DFT results

[BEEF-vdW] Ni3Ti2 (space group No. 63): N(E) within ~0.2 eV of EF = 0.759 states/eV per atom
[HSE06 hybrid DFT] FeZr3N (space group No. 63): N(E) within ~0.2 eV of EF = 0.335 states/eV per atom
[DFT (PBEsol)] 4H-silver: N(E) within ~0.2 eV of EF = 0.273 states/eV per atom, average Fermi velocity = 13.52 10⁵ m/s
[HSE03] TaNb2W3 (space group P4/mmm), (110) surface, 9.1 Å film: N(E) within ~0.2 eV of EF = 0.694 states/eV per atom
[DFT (PBEsol)] InRuSc, (10-10)-cut slab, ~11 Å thick, indexed on the ordered crystal's axes, outermost In replaced by Ge: N(E) within ~0.2 eV of EF = 0.699 states/eV per atom
[DFT (PBEsol)] ZrNiSi2 (space group Cmcm): N(E) within ~0.2 eV of EF = 0.216 states/eV per atom
[r2SCAN meta-GGA] Pd2Cr2C, (10-11)-cut slab, ~7 Å thick, indexed on the ordered crystal's axes: N(E) within ~0.2 eV of EF = 0.771 states/eV per atom, spin polarisation in the vicinity of the Fermi level = 50.79 %, maximum spin magnetic moment on a single atom = 2.842 μ_B
[mBEEF] Zn2CuTa (110) surface (space group No. 99), film 4.0 angstroms in thickness: N(E) within ~0.2 eV of EF = 0.629 states/eV per atom
[HSE06 hybrid DFT] Al3Ti2 (110) surface (space group No. 83), film 13.3 angstroms in thickness: N(E) within ~0.2 eV of EF = 0.547 states/eV per atom
[r²SCAN-L] Y2Mg6Ca (space group No. 191): N(E) within ~0.2 eV of EF = 0.909 states/eV per atom
[r2SCAN meta-GGA] AuPtNb (001) surface (space group No. 63), film 6.9 angstroms in thickness: N(E) within ~0.2 eV of EF = 1.140 states/eV per atom
[DFT (PBEsol)] Sn2RuY (001) surface (space group No. 63), film 11.0 angstroms in thickness: N(E) within ~0.2 eV of EF = 0.627 states/eV per atom
[TM] AlYSi2 (space group No. 164): N(E) within ~0.2 eV of EF = 0.303 states/eV per atom
[HSE06 hybrid DFT] Ir4Sc2Mg2B (101) surface (space group No. 139), film 4.7 angstroms in thickness: N(E) within ~0.2 eV of EF = 0.369 states/eV per atom
[HSE06 hybrid DFT] Co2PdAl3 (space group P4/mmm), (110) surface, 4.0 Å film: N(E) within ~0.2 eV of EF = 0.231 states/eV per atom, spin polarisation in the vicinity of the Fermi level = 5.57 %, maximum spin magnetic moment on a single atom = 1.787 μ_B
[mBEEF] L10 IrTa (110) surface, film 4.0 angstroms in thickness: N(E) within ~0.2 eV of EF = 1.060 states/eV per atom
[HSE06 hybrid DFT] NiCa2 (010) surface (space group No. 62), film 9.9 angstroms in thickness: N(E) within ~0.2 eV of EF = 0.540 states/eV per atom
[MS-B86bl] In2Hf (001) surface (space group No. 141), film 6.7 angstroms in thickness: N(E) within ~0.2 eV of EF = 0.540 states/eV per atom
[DFT (PBEsol)] LaYCu2Si2, (11-20) film, about 8 Å thick (on the ordered crystal's own axes): N(E) within ~0.2 eV of EF = 0.428 states/eV per atom
[HSE06 hybrid DFT] CoRhNb2 (110) surface (space group No. 123), film 4.0 angstroms in thickness: N(E) within ~0.2 eV of EF = 0.972 states/eV per atom
[HISS] Au4Fe (001) surface (space group No. 139), film 9.9 angstroms in thickness: N(E) within ~0.2 eV of EF = 0.224 states/eV per atom, spin polarisation in the vicinity of the Fermi level = -15.61 %, maximum spin magnetic moment on a single atom = 3.507 μ_B
[HSE06 hybrid DFT] Pt2Ag (space group P-3m1), (11-20) surface, 12.4 Å film: N(E) within ~0.2 eV of EF = 0.706 states/eV per atom
[DFT (PBEsol)] Nb2TaTiN4 (110) surface (space group No. 99), film 8.6 angstroms in thickness: N(E) within ~0.2 eV of EF = 0.434 states/eV per atom
[HSE06 hybrid DFT] PdPtMgGe (110) surface (space group No. 216), film 8.8 angstroms in thickness: N(E) within ~0.2 eV of EF = 0.287 states/eV per atom
[r2SCAN meta-GGA] Ni3CoFe (110) surface (space group No. 107), film 3.5 angstroms in thickness: N(E) within ~0.2 eV of EF = 1.001 states/eV per atom, spin polarisation in the vicinity of the Fermi level = -70.19 %, maximum spin magnetic moment on a single atom = 3.280 μ_B
[HSE06 hybrid DFT] Ni3Sb (100) surface (space group No. 139), film 9.2 angstroms in thickness: N(E) within ~0.2 eV of EF = 0.591 states/eV per atom
[DFT (PBEsol)] In3AuCa3Ge2 (10-10) surface (space group No. 189), film 12.7 angstroms in thickness: N(E) within ~0.2 eV of EF = 0.355 states/eV per atom
[r²SCAN-L] AlGa2Mg3, (010)-cut slab, approximately 7 Å in thickness, {001}-oriented with respect to the parent tetragonal axes: N(E) within ~0.2 eV of EF = 0.414 states/eV per atom
[r²SCAN+SOC] Nb3HfC2N2 (010) surface (space group No. 8), film 7.7 angstroms in thickness: N(E) within ~0.2 eV of EF = 0.439 states/eV per atom
[HISS] In2NiPt3La2 (11-20) surface (space group No. 156), film 6.9 angstroms in thickness: N(E) within ~0.2 eV of EF = 0.394 states/eV per atom
[r2SCAN meta-GGA] CuNi3Co6 (010) surface (space group No. 38), film 12.3 angstroms in thickness: N(E) within ~0.2 eV of EF = 0.719 states/eV per atom, spin polarisation in the vicinity of the Fermi level = -61.49 %, maximum spin magnetic moment on a single atom = 2.122 μ_B
[r²SCAN+SOC] W4Ta3 (space group No. 139): N(E) within ~0.2 eV of EF = 0.556 states/eV per atom